crystal, symmetry, system, method, remark, result
the reaction Ni(CH2CHCH2)(Cp)* → Ni(CH2CHCH2)* + (Cp)* on Si-terminated NiSi2(111) precovered with 7.8 Cl per nm², -, 1.15 nm² cell, rev-vdW-DF2, "this method missed its lab check on clean surfaces' barriers; the surface itself rearranges; the layer rearranges into a higher form than its reference, and a lower one may exist; DFT didn't follow the whole path", transition-state energy relative to the adsorbed reactant 2.62 eV; apparent activation energy relative to the gas-phase reactant 1.96 eV
CO2 adsorbed on Si-terminated HfSi(210) (axes b < c < a), -, -, rev-vdW-DF2, this method missed its lab check on binding energies, "harmonic ΔG_ads at 200 °C, 10 Pa -0.20 eV; harmonic ΔG_ads at 300 °C, 10 Pa 0.05 eV; harmonic ΔG_ads at 400 °C, 10 Pa 0.29 eV"
bare monoclinic HfO2(001), -, "surface O atom (bonded to 2 Hf, and to Al of the adsorbate; 0.1 Å below the adsorbate-free surface's top heavy atom; one of 2 alike) beside intact adsorbed AlCl3, coverage 0.95 per nm²", r2SCAN ΔSCF on r2SCAN+rVV10 geometries, "its lab check passed, but had no case like this; the surface is metastable, as it has a lower form; at best metastable, as a reacted form is lower", "EB(O 1s) (adsorbate-free surface E_vac = 0, calibrated to one experimental line) 535.84 eV; O 1s core-level shift with respect to the substrate line -0.21 eV; ΔBE_initial(O 1s) vs. substrate peak -0.40 eV; O 1s final-state shift vs. the substrate line 0.19 eV"
the reaction TaBr* → Ta* + Br* on Si-terminated TaSi2(10-12) precovered with 15.7 Si per nm², -, 1.53 nm² cell, rev-vdW-DF2, this method puts whole depositions too far uphill; the surface itself rearranges; the layer rearranges into a lower form than its reference; an adsorbed state may be short-lived; the layer has a lower arrangement that the search missed; the layer is metastable, reaction energy with each species adsorbed separately 0.86 eV
oxygen-vacancy–hydrogen complex near the interface of a-Al2O3-capped β-Ga2O3(-201), -, 3.3 Å into the β-Ga2O3 from interface 1, r2SCAN, one site in one model; not checked against measurements, "binding energy of H relative to a free H atom (positive if bound), charge state +1 before and after binding 3.61 eV; binding energy (positive if bound) relative to a free H atom (Fermi level at mid-gap of β-Ga2O3) 2.85 eV; binding energy (positive if bound) relative to a free H atom (Fermi level at the CBM of β-Ga2O3) 2.58 eV"
"chromium-doped zinc blende GaN, 4.17 at.% on the cation sublattice", -, "stress-free, one quasi-random Ga46Cr2N48 cell", r2SCAN+rVV10, -, CN_eff(Ga) 4.0; average bond distance of Ga to its bonded neighbors 1.945 Å; CN_eff(Cr) 4.0; average bond distance of Cr to its bonded neighbors 1.960 Å; CN_eff(N) 4.0; average bond distance of N to its bonded neighbors 1.945 Å
Mo3Si, Pm-3n, "Al migration by the vacancy mechanism, on Mo's site, paired with a vacancy of Mo", PBEsol on r2SCAN geometries, not checked against measurements; an upper bound; activation energies built on it missed their lab check, "barrier to long-range 3D migration 2.51 eV; highest transition-state energy among the impurity hops, referenced to the ground-state impurity–vacancy complex 1.53 eV"
"silanol-terminated SiO2 (α-cristobalite, (101) face) with 4.9 single ≡Si–OH sites per nm²", -, "surface O atom (bonded to Si, and to Al of the adsorbate; 0.3 Å below the adsorbate-free surface's top heavy atom) beside the adsorbed product of the step O-AlEt2* + O3 → O-AlEt(OOOEt)* (earlier: AlEt3 monomer binds at O-H and loses Et as C2H6), coverage 0.61 per nm²", r2SCAN on r2SCAN+rVV10 geometries, the product may have lower forms, "Bader atomic charge q(O) in the electronic ground state -1.62 e; QTAIM charge of O in the presence of the core hole, including the hole's charge -0.89 e"
cubic CdTe, "F-43m, cubic", "hydrogen interstitial at the Te-core 30-degree Shockley partial, Burgers vector 1/6⟨112⟩, line along ⟨110⟩, glide plane (111), lowest core structure found, one defect per 18.5 Å of line", HSE06 on r2SCAN geometries, "the same calculation in r2SCAN missed its lab check in Si; includes the potential of a charged line, which depends on the cell", binding energy to the dislocation in charge state +1 (positive = attractive) 1.23 eV
cubic Dy2O3, "Ia-3, cubic", "interstitial chromium atom, in the growth that favours it most, with chemical potentials relative to the elements of 0 eV for Cr", r2SCAN with HSE06 band edges, a lower state may be missing; an unsure finite-size correction; the guest's 4f shell is frozen; not checked against measurements, "defect formation energy ΔHD,q (q = +5, EF = EV) -7.70 eV; defect formation energy ΔHD,q (q = +4, EF = EV) -7.65 eV; defect formation energy ΔHD,q (q = +3, EF = EV) -6.92 eV; formation energy (EF = Eg/2) 1.26 eV"
amorphous indium-gallium oxide (2:1 In:Ga), -, "O atom (of a hydroxyl; neighbours Ga at 1.99 Å (which has 5 O), Ga at 2.01 Å (6 O), In at 2.31 Å (6 O); H at 1.022 Å; 1.02 Å from the defect) at interstitial H (charge +1; as a hydroxyl; nearest metals Ga at 2.4 Å, Ga at 2.4 Å, Ga at 2.4 Å, In at 2.8 Å and In at 2.9 Å)", LAK with a full core hole on r2SCAN geometries, such values missed their lab check; a learned potential made the glass, defect-induced shift of the same atom's O K-edge onset 1.56 eV; O K-edge absorption centroid shift relative to the same atom without the defect 1.10 eV
the reaction SiH2I2* → SiHI2* + H* on Si-terminated IrSi(011) (axes b < a < c) precovered with 7.6 Si per nm², -, 1.57 nm² cell, rev-vdW-DF2, -, Si-H bond length in the transition state (breaking bond) 1.58 Å; TS imaginary mode frequency with a frozen slab (absolute value) 130 cm^-1; net QTAIM charge on the adsorbate in the transition state -0.17 e; ZPE(TS) − ZPE(reactant state) -0.06 eV